With DFT-PBEsol, we obtain for TiVO4 (010) (Cmmm) (6.6 Å film) a net magnetization of 0.17 μ_B/atom.
With WC, we obtain for TiNbO4 (I-4m2) a net magnetization of 0.09 μ_B/atom.
With revTPSS, we obtain for orthorhombic PVO4 (Cmcm) (remark: not the ground state) a net magnetization of 0.33 μ_B/atom.
With DFT (LDA), we obtain for the (10-10) surface of alpha-MnTe (P63/mmc) (14.6 Å film) (remark: not the ground state) a net magnetization of 2.04 μ_B/atom.
With DFT-HSE06, we obtain for TiCrO4 (Pmn21) a net magnetization of 0.33 μ_B/atom.
Calculations on Ti3InO6 (R3) with DFT-r2SCAN yield a net magnetization of 0.30 μ_B/atom.
With DFT-PBEsol, we obtain for TiTaCoAl3 (010) (Amm2) (3.8 Å film) a net magnetization of 0.00 μ_B/atom.
Calculations on the (110) surface of FePtNi2 (Imma) (6.3 Å film) with DFT-PBEsol yield a net magnetization of 1.19 μ_B/atom.